Computed values

| compound | space group | theory | net spin moment [Bohr magnetons per atom] |
|---|---|---|---|
| calcium carbonate | P321, #150 | r2SCAN meta-GGA | 0.00 |
| V8GaC4 | P63/mmc, #194 | r2SCAN meta-GGA | 0.00 |
| CdInPS | R3m, #160 | r2SCAN+rVV10 | 0.00 |
| HfZr2N2 | P-3m1, #164 | r2SCAN+rVV10 | 0.00 |